Calculated properties

Within r²SCAN, NbPt2S2Te4 (P3m1) (+2% biaxial strain in the (0001) plane) is found to have a DOS within ~0.2 eV of EF of 0.588 states/eV per atom.
InScNi2 (Fm-3m) was studied in PBE, where its DOS within ~0.2 eV of EF equals 0.634 states/eV per atom, its ⟨vF⟩ equals 4.880 10⁵ m/s, its direction-averaged Drude plasma frequency equals 5.205 eV and its directionally averaged resistivity–mean free path product equals 9.370 10⁻¹⁶ Ω m².
Within WC, beta-AlLi (+3% uniaxial deformation along [001], cell otherwise fixed) is found to have a DOS within ~0.2 eV of EF of 0.175 states/eV per atom and a ⟨vF⟩ of 5.843 10⁵ m/s.
RuZrN2 (P-6m2) (cell parameters taken from ZrTiN2) was studied in PBEsol, where its DOS within ~0.2 eV of EF equals 0.712 states/eV per atom.
Within r²SCAN, Pt3CoFe4 (I4/mmm) ((001) in-plane biaxial strain of +2.4%) is found to have a DOS within ~0.2 eV of EF of 0.817 states/eV per atom, a spin polarisation in the vicinity of the Fermi level of -70.53 % and a largest local spin magnetic moment μ_spin of 3.238 μB.
Cr2Te3 (R-3) (+1% biaxial strain in the (11-20) plane) was studied in PBEsol, where its DOS within ~0.2 eV of EF equals 0.320 states/eV per atom, its spin polarisation in the vicinity of the Fermi level equals 77.40 %, its largest local spin magnetic moment μ_spin equals 3.015 μB, its strain-induced change in total energy equals 1.302 meV atom⁻¹ and its average in-plane stress (σxx + σyy)/2 (tensile > 0) equals 0.885 GPa. Measurements on unstrained Cr2Te3 (P-31c) find an ordered moment of 2.1 μB (for Cr, neutron diffraction).
RuSi2 (Fm-3m) (cell parameters taken from CoSi2) was studied in PBE, where its DOS within ~0.2 eV of EF equals 0.603 states/eV per atom and its ⟨vF⟩ equals 6.514 10⁵ m/s.
Within PBE, Pb3GeSn2 (P3m1) (under an applied pressure of 4 GPa) is found to have a DOS within ~0.2 eV of EF of 0.172 states/eV per atom.
Within rev-vdW-DF2, SnSi2CGe2 (I-4m2) (remark: doubtful) is found to have a DOS within ~0.2 eV of EF of 0.314 states/eV per atom.
Within LDA, CeCsO2 (P4/mmm) (uniaxial [001] strain of +2%) (remark: doubtful) is found to have a DOS within ~0.2 eV of EF of 1.225 states/eV per atom and a spin polarisation in the vicinity of the Fermi level of 52.10 %.
Mo2WHfN4 (P2/m) ((100) in-plane biaxial strain of +1%) was studied in PBE, where its DOS within ~0.2 eV of EF equals 0.450 states/eV per atom, its strain-induced change in total energy equals 4.318 meV atom⁻¹ and its average in-plane stress (σxx + σyy)/2 (tensile > 0) equals 6.694 GPa.
Within PBE+U, a 2D form of TiOCl is found to have a DOS within ~0.2 eV of EF of 0.497 states/eV per atom.